## Sc4Ag3Ga (P4/mmm)
r2SCAN meta-GGA results
dNN(Sc–Ga): 2.91 Å
dNN(Sc–Ag): 2.94 Å